When Cr5Rh6Ir (Immm) is calculated with r²SCAN, the nearest neighbours (Cr–Rh) is 2.64 Å and the nearest neighbours (Cr–Ir) is 2.66 Å.

When Fr2KYI6 (Fm-3m) is calculated with r²SCAN+rVV10, the nearest neighbours (Y–I) is 2.99 Å, the nearest neighbours (K–I) is 3.27 Å and the nearest neighbours (Fr–I) is 4.43 Å.

When Ti3IrAl2N (Fd-3m) is calculated with r²SCAN, the nearest neighbours (Ti–N) is 2.14 Å and the nearest neighbours (Ir–Al) is 2.49 Å.

We ran r²SCAN on WMn3Pd12 (P4/mmm) and found that its nearest neighbours (Pd–Pd) is 2.71 Å, its nearest neighbours (W–Pd) is 2.71 Å and its nearest neighbours (Mn–Pd) is 2.72 Å.

We ran r²SCAN+rVV10 on CaMo2O5(SeO3)2 (P-1) and found that its nearest neighbours (Se–O) is 1.66 Å, its nearest neighbours (Mo–O) is 1.71 Å and its nearest neighbours (Ca–O) is 2.35 Å.

We ran r²SCAN on MnPtAl (P6_3/mmc) and found that its nearest neighbours (Pt–Al) is 2.50 Å and its nearest neighbours (Mn–Mn) is 2.75 Å.

When La3Cu4Ag2 (C2/m) is calculated with r²SCAN, the nearest neighbours (Cu–Cu) is 2.45 Å, the nearest neighbours (Cu–Ag) is 2.63 Å and the nearest neighbours (La–Cu) is 3.08 Å.

We ran r²SCAN+U on Tl2MnCr3F12 (R-3m) and found that its nearest neighbours (Cr–F) is 1.92 Å, its nearest neighbours (Mn–F) is 2.10 Å and its nearest neighbours (Tl–F) is 2.77 Å.

When Ca8Zn4Ge5Si3O28 (P1) is calculated with r²SCAN, the nearest neighbours (Si–O) is 1.60 Å, the nearest neighbours (Ge–O) is 1.72 Å, the nearest neighbours (Zn–O) is 1.89 Å and the nearest neighbours (Ca–O) is 2.29 Å.

We ran r²SCAN+rVV10 on C11H13BrN2O2 (P2_1) and found that its nearest neighbours (H–Br) is 2.15 Å.

We ran r²SCAN+U on TmCuB5O10 (Ibam) and found that its nearest neighbours (B–O) is 1.34 Å, its nearest neighbours (Cu–O) is 1.97 Å and its nearest neighbours (Tm–O) is 2.22 Å.

We ran r²SCAN+rVV10 on Ag12SnTe7 (R-3) and found that its nearest neighbours (Ag–Te) is 2.74 Å and its nearest neighbours (Sn–Te) is 3.13 Å.

We ran r²SCAN on Mg6In5 (Cmmm) and found that its nearest neighbours (Mg–In) is 3.01 Å.

When Sr2GaGeSe5 (Cmc2_1) is calculated with r²SCAN+rVV10, the nearest neighbours (Ga–Se) is 2.37 Å, the nearest neighbours (Ge–Se) is 2.44 Å and the nearest neighbours (Sr–Se) is 3.09 Å.

When CuP4O11 (P-1) is calculated with r²SCAN, the nearest neighbours (P–O) is 1.45 Å and the nearest neighbours (Cu–O) is 1.94 Å.

When ordered Cs0.5Na0.5C (Pbcm) is calculated with r²SCAN, the nearest neighbours (C–C) is 1.26 Å, the nearest neighbours (Na–C) is 2.58 Å and the nearest neighbours (Cs–C) is 3.36 Å.

We ran r²SCAN on CeAgPb (P6_3mc) and found that its nearest neighbours (Ag–Pb) is 2.90 Å and its nearest neighbours (Ce–Ag) is 3.20 Å.

When ZnCrO4 (P2_1/c) is calculated with r²SCAN, the nearest neighbours (Cr–O) is 1.63 Å and the nearest neighbours (Zn–O) is 1.97 Å.

We ran r²SCAN+rVV10 on SrFeGe (P4/nmm) and found that its nearest neighbours (Fe–Ge) is 2.55 Å and its nearest neighbours (Sr–Fe) is 3.19 Å.

When NaLi2ZnF6 (C2/c) is calculated with r²SCAN, the nearest neighbours (Li–F) is 1.84 Å, the nearest neighbours (Zn–F) is 1.85 Å and the nearest neighbours (Na–F) is 2.24 Å.

When Ti6MnGa3 (P2_1/m) is calculated with r²SCAN, the nearest neighbours (Ti–Mn) is 2.53 Å, the nearest neighbours (Ti–Ga) is 2.61 Å and the nearest neighbours (Ti–Ti) is 2.73 Å.

When EuHgBr2 (R-3m) is calculated with r²SCAN+rVV10, the nearest neighbours (Eu–Br) is 3.00 Å and the nearest neighbours (Hg–Br) is 3.82 Å.

We ran r²SCAN on La2Co3NiSi4 (P-4m2) and found that its nearest neighbours (Co–Si) is 2.30 Å, its nearest neighbours (Ni–Si) is 2.31 Å and its nearest neighbours (La–Si) is 3.17 Å.

When Ba2PbUS6 (C2/m) is calculated with r²SCAN+rVV10, the nearest neighbours (U–S) is 2.54 Å, the nearest neighbours (Pb–S) is 2.83 Å and the nearest neighbours (Ba–S) is 3.12 Å.